{"formula": "α-cristobalite SiO2(101) with 4.9 single silanols per nm²", "case": "band of the O-H stretch of OH bonded to Si (2 modes per cell) at the reacting site after the step O-MoOCl3* + H → O-MoOCl2* + HCl (earlier: MoOCl4 binds at O-H and loses Cl as HCl), 1.6 nm² cell", "xc": "r2SCAN+rVV10", "remark": "the product may have lower forms", "average bond length for the stretching mode [Å]": 0.964, "Cartesian force constant of the bonded pair projected onto the bond axis [eV/Å²]": 49.0}